At the r²SCAN (VASP, relaxed) level, the C dopant in a void of the amorphous Ti0.33Si0.67 contact layer on Si (sample 4, site 2, no neighboring atoms) shows a segregation energy relative to the bulk of -0.144 eV, an electron SBH shift of -0.0533 eV and a change in volume relative to the undoped structure of -9.44 Å3.